formula, system, method, remark, result
gaseous Ni(CO)2(thf)⁺, "doublet, cation of: dicarbonyl(tetrahydrofuran)nickel", ωB97X-D3(BJ), -, center-to-ligand Ni-C separation 1.922 angstrom; center-to-ligand Ni-O separation 1.928 angstrom; θ(C–Ni–C) 102 degrees; smallest carbon–nickel–oxygen angle 127 degrees; widest angle at nickel between Ni–C and Ni–O bonds 131 degrees
the aqueous reaction HF + [SiF3(OB(OH)3)]⁻ → SiF4 + [B(OH)4]⁻, "undissociated molecules at 1 mol/L in pure water, no explicit solvent", ωB97M-V/SMD//B3LYP-D4, "ωB97M-V favors borates' fluorination far too much, to judge by measurements; the continuum hydrates HF too weakly; continuum solvation is poor at so high a charge", reaction free energy at 25 °C 15.8 kJ/mol; electronic energy difference ΔEel (products minus reactants) 24.3 kJ/mol
cleavage of the SnF4–AsH3 bond in gas-phase SnF4(AsH3), -, ωB97M-V//ωB97X-D3(BJ), not checked against measurements, D_0 0.42 eV
amorphous indium gallium zinc oxide with an atomic ratio of In:Ga:Zn = 1:1:4, "O atom (bonded to 2 Ga and 2 Zn; 3.17 Å from the defect) at an O vacancy (charge 0; the missing O was bonded to 1 In, 1 Ga and 2 Zn; nearest metals Ga at 1.6 Å, Zn at 1.7 Å, In at 2.4 Å, Zn at 2.6 Å and Zn at 3.3 Å)", LAK on r2SCAN geometries, such values missed their lab check; a learned potential made the glass, C_Q (e²qQ/h) of ¹⁷O 2.63 MHz
the reaction Al(CH3CH(CH2)CH3)2Cl* → Al(CH3CH(CH2)CH3)2* + Cl* on Al/Rh-terminated RhAl(110), -, harmonic transition-state theory on RPBE//rev-vdW-DF2, -, base-10 logarithm of the per-site reverse rate constant in s⁻¹ at 300 °C and unit coverages 11.0; common logarithm of the reaction probability per molecule striking the surface from the gas at 300 °C -5.5
a-InGaO (In:Ga = 3:1), "O atom (bonded to 3 In; 3.42 Å from the defect) at an O vacancy (charge 0; the missing O was bonded to 1 In and 2 Ga; nearest metals Ga at 1.6 Å, Ga at 1.9 Å, In at 2.0 Å, Ga at 3.2 Å and In at 3.2 Å)", r2SCAN, such values missed their lab check; a learned potential made the glass, C_Q (e²qQ/h) of ¹⁷O 5.35 MHz; quadrupolar asymmetry parameter ηQ 0.33
SiHCl3 on the bare p(2×2)-reconstructed Si(100) surface with buckled dimers, "molecular adsorbate, areal density 0.85 nm⁻²", HSE06-D3//r2SCAN+rVV10, "the same calculation in r2SCAN+rVV10 missed its lab check; at best metastable, as a reacted form is lower in r2SCAN+rVV10", E_ads (negative for stable adsorption) -0.61 eV
non-crystalline SiO2 with 4.1 surface OH groups per square nanometer, "reaction O-H* + SnCl4 → O-SnCl3* + HCl, A = 1.45 nm² per cell", ωB97M-V//r2SCAN+rVV10, r2SCAN+rVV10 missed its lab check on barriers; a lower path may exist; one patch of a glass that a learned potential made; the slab has a lower form, energy barrier with respect to the adsorbed state 0.91 eV; transition-state energy relative to the separated reactants 0.17 eV
Ti impurity at the bcc Mo Σ5 (310)[001] symmetric tilt GB, "substitutional at Mo site, 1.27 solute atoms/nm²", PBEsol + Landauer transport, the same calculation in r2SCAN missed its lab check on pure metals' clean boundaries; the solute hardly binds there; the solute's site lies off the boundary plane; may not be converged, additional specific resistance due to the solute 0.045 fΩ m²; specific resistance (resistance × area) 0.683 fΩ m²; mean electron reflectance 46.4 %; Landauer conductance per unit cross-sectional area 0.6790 ×10¹⁵ S/m²
an O vacancy with added NH near the interface of amorphous SiO2 on amorphous InGaZnO4 (model 2), 3.2 Å into the amorphous InGaZnO4 from interface 1, HISS, one site in one model; the passivant doesn't stay bonded at the defect; includes a wider rearrangement of the stack; not checked against measurements, "free-radical NH binding energy (positive for binding), total charge +1 unchanged 4.10 eV"
fluorinated silicate glass (SiOF) containing 7 at.% F (Si36F8O68 cell), one Cl2 molecule, transition-state theory on r2SCAN+rVV10, not checked against measurements; the glass is a bond-switching model; uncertain by an order of magnitude or more; a real film may be far more permeable, "decadic logarithm of the gas permeability coefficient in mol/(m s Pa), low-concentration limit, 200 °C, median of 5 model cells -26.4; decadic logarithm of the gas permeability coefficient in mol/(m s Pa), low-concentration limit, 400 °C, median of 5 model cells -23.3; decadic logarithm of the gas permeability coefficient in mol/(m s Pa), low-concentration limit, 900 °C, median of 5 model cells -20.0"
breakdown of CH3NCH already adsorbed on N/Ti-terminated TiN(100) into CH3N* and CH*, -, harmonic transition-state theory on RPBE//rev-vdW-DF2, -, log10 of the rate constant of the forward reaction in s⁻¹ at 200 °C -4.8; log10 of the rate constant of the forward reaction in s⁻¹ at 300 °C -1.7; log10 of the rate constant of the forward reaction in s⁻¹ at 400 °C 0.5; base-10 logarithm of the per-site reverse rate constant in s⁻¹ at 300 °C and unit coverages 6.7
interstitial O in amorphous In-Zn oxide (In:Zn = 1:1), "at a site where it rests at charge 0 as a peroxide ion, with O bonded to Zn at 1.97 Å, In at 2.33 Å, In at 2.40 Å, and O bonded to In at 2.17 Å, Zn at 2.35 Å, In at 2.38 Å", HSE06, "a learned potential made the glass; not checked against measurements, and a related check on crystals missed; one site in one model", E(0/-2) - E_VBM 1.48 eV
amorphous WO3 with 4.1 × 10¹⁴ OH/cm² (model of W native oxide), "reaction [C4H9S]* + MoO2Cl2 → Cl* + [C4H9S]MoO2Cl at a full inhibitor layer of butanethiol (bound by BuSH + OH* → C4H9S* + H2O; 4.1 per nm²), less one molecule per cell,, A = 1.46 nm² per cell", ωB97M-V//r2SCAN+rVV10, not checked against measurements; one patch of a glass that a learned potential made; other bonds change too; the separated products may be too high, "overall reaction energy, separated reactants to separated products 0.21 eV"
the reaction AlCpI2* → AlI2* + (Cp)* on Al-terminated γ-TiAl(110), -, harmonic transition-state theory on RPBE//rev-vdW-DF2, no saddle was found on the path, log10 of the rate constant of the forward reaction in s⁻¹ at 200 °C 9.3; log10 of the rate constant of the forward reaction in s⁻¹ at 300 °C 10.2; log10 of the rate constant of the forward reaction in s⁻¹ at 400 °C 10.8; base-10 logarithm of the per-site reverse rate constant in s⁻¹ at 300 °C and unit coverages 5.8; common logarithm of the reaction probability per molecule striking the surface from the gas at 300 °C -2.6
a (001) superlattice of perovskite SrTiO3 and CaZrO3, "1 and 1 cation planes in turn, stress-free, space group Pc, pseudocubic axes a ≤ b", r2SCAN+rVV10, "this method missed its lab check; the cell is polar, so this may be a frozen ferroelectric's response; omits the quantum motion that keeps real SrTiO3 non-polar", ω_soft (E ∥ a) 64 1/cm; polar soft-mode frequency ωSM along b 64 1/cm; wavenumber of the soft transverse optical phonon polarised along c 64 1/cm; relative contribution of the soft mode to the lattice dielectric constant along a 0.15; soft-mode dielectric strength normalised to the sum over all polar phonons (E ∥ b) 0.15; ratio of the soft-mode dielectric strength to the ionic permittivity along c 0.41